First-principles data

| Formula | Symmetry | Theory | Result |
|---|---|---|---|
| CdAl4P4Se | R3m | HSE06 | calculated Eg^dir 3.09 eV; calculated Eg^SOC 2.15 eV; calculated lowest direct energy gap with spin–orbit effects 2.98 eV |
| Sc2PdGa | Pmma | r2SCAN | absolute value of eQV_zz/h at the gallium nucleus 12.6 MHz; Ga NQR frequency ν_NQR (highest line) 6.40 MHz |